First-principles data

We ran DFT (r2SCAN) on the Vac_Si defect in β-Si₃N₄ (defect charge -2, at the N position coordinated by 3 silicon atoms at 1.73 Å) and found that its net Bader charge of one nitrogen atom located 4.9 Å from the centre of the defect is -2.32 e.